crystal; case; method; remark; mean length of the O atom's bonds to the host (in the seventh atomic layer) [Å]
clean GaAs(001)-β2(2×4); neutral O atom on As's site, 2.55 nm² cell; r2SCAN+rVV10; the dopant has lost some of that site's bonds; 1.99